crystal	symmetry	case	method	remark	result
IrSi₃As₂	P1	-	r2SCAN	signs depend on the cell's orientation	electrons' part of the Pockels coefficient (r33) 2.82 pm/V; electrons' part of the Pockels coefficient (r31) 1.33 pm/V; electrons' part of the Pockels coefficient (r53) 1.36 pm/V; electrons' part of the Pockels coefficient (r21) 0.20 pm/V; electrons' part of the Pockels coefficient (r11) 0.19 pm/V; electrons' part of the Pockels coefficient (r23) 0.13 pm/V
cubic thoria	-	at a temperature of 300 K	r2SCAN	-	median free path (heat carriers) 21 nm; median speed (heat carriers) 3.2 km/s; median lifetime (heat carriers) 8.0 ps
K2Pb2O3	I213	-	r2SCAN	-	calculated band gap 1.99 eV
GaAgTeS	Cc	free carriers (electrons)	HSE06 + SOC	-	highest power factor over relaxation time (300 K) 1.5 ×10¹⁰ W/(m K² s); highest power factor over relaxation time (600 K) 4.1 ×10¹⁰ W/(m K² s); highest power factor over relaxation time (900 K) 7.2 ×10¹⁰ W/(m K² s)
calcium silver scandium fluoride (CaAgScF₆)	P4₂nm	p-type carriers	r2SCAN + SOC	The holes are so heavy that they may hop rather than move in bands, which the calculation assumes	highest power factor over relaxation time (300 K) 16 ×10¹⁰ W/(m K² s); highest power factor over relaxation time (600 K) 12 ×10¹⁰ W/(m K² s); highest power factor over relaxation time (900 K) 9.2 ×10¹⁰ W/(m K² s)
zinc aluminum telluride (Zn₃Al₂Te₆)	R3	at a temperature of 600 K	r2SCAN+rVV10	-	lattice thermal conductivity (a) 2.2 W/(m K); lattice thermal conductivity (b) 2.2 W/(m K); lattice thermal conductivity (c) 2.3 W/(m K)
monoclinic bismuth chromite	-	at a temperature of 600 K	r2SCAN+U	-	lattice thermal conductivity 2.0 W/(m K); isotopically pure lattice thermal conductivity 2.0 W/(m K); lattice thermal conductivity in 100 nm grains 1.7 W/(m K); lattice thermal diffusivity 0.61 mm²/s; isochoric heat capacity 3.26 MJ/(m³ K); heat capacity weighted anharmonic linewidth percent of frequency 5.8
Na₃InP₂O₈	C2/m	-	r2SCAN	has imaginary modes	most imaginary phonon frequency -25 cm-1; highest phonon frequency 1196 cm-1; highest longitudinal phonon frequency at gamma 1196 cm-1